Calculated properties

A-La2O3, complex formed by a hydrogen interstitial defect and a missing oxygen atom, charge +1, on the O site with 6 La at 2.73 Å by DFT-r2SCAN (remark: such values missed their lab check, which had only other elements; the H fills the vacancy) -> average change in lanthanum 3d binding energy from its perfect-crystal value for 6 atoms 2.8 Å from the defect center (initial-state approximation) 0.14 eV